Simulation summary

When Pd2Ge (Fe2P type, P-62m) is measured, the density is 10.69 g/cm³ (X-ray density). With r2SCAN, we obtain for Pd2Ge (Pnma) a modulus of elasticity in shear of 36.2 GPa, an elastic modulus of 101 GPa, a Poisson's ratio of 0.40, a ρ of 10.4 g/cm³, an incompressibility K of 162 GPa and a universal elastic anisotropy (A_U) of 3.0.
Calculations on In3O7Sb (Cmcm) with r2SCAN yield a modulus of elasticity in shear of 74.8 GPa, an elastic modulus of 197 GPa, a Poisson's ratio of 0.32, a ρ of 7.17 g/cm³, an incompressibility K of 180 GPa and a universal elastic anisotropy (A_U) of 0.67.
Calculations on Na6MnS4 (P63mc) with r2SCAN yield a modulus of elasticity in shear of 14.6 GPa, an elastic modulus of 38.2 GPa, a Poisson's ratio of 0.31, a ρ of 2.22 g/cm³, an incompressibility K of 33.0 GPa and a universal elastic anisotropy (A_U) of 0.11.
Calculations on GaMn (I4/mmm) with r2SCAN yield a modulus of elasticity in shear of 44.2 GPa, an elastic modulus of 111 GPa, a Poisson's ratio of 0.26, a ρ of 6.55 g/cm³, an incompressibility K of 76.6 GPa and a universal elastic anisotropy (A_U) of 0.13.
Calculations on Ni2ZrAl (Fm-3m) with r2SCAN yield a modulus of elasticity in shear of 35.9 GPa, an elastic modulus of 100 GPa, a Poisson's ratio of 0.40, a ρ of 6.95 g/cm³, an incompressibility K of 164 GPa and a universal elastic anisotropy (A_U) of 0.33.
Calculations on Ir5MnRu2 (I4/mmm) with r2SCAN yield a modulus of elasticity in shear of 202 GPa, an elastic modulus of 500 GPa, a Poisson's ratio of 0.24, a ρ of 18.2 g/cm³, an incompressibility K of 318 GPa and a universal elastic anisotropy (A_U) of 0.26.
With r2SCAN, we obtain for Al9HfY2 (P4/mmm) a modulus of elasticity in shear of 70.8 GPa, an elastic modulus of 169 GPa, a Poisson's ratio of 0.19, a ρ of 4.54 g/cm³, an incompressibility K of 90.8 GPa and a universal elastic anisotropy (A_U) of 0.00.
In experiments on GdSi2 (I41/amd), the density is 6.19 g/cm³ (tetragonal). With r2SCAN, we obtain for GdSi2 (I4_1/amd) a modulus of elasticity in shear of 27.3 GPa, an elastic modulus of 74.3 GPa, a Poisson's ratio of 0.36, a ρ of 6.08 g/cm³, an incompressibility K of 88.4 GPa and a universal elastic anisotropy (A_U) of 1.5.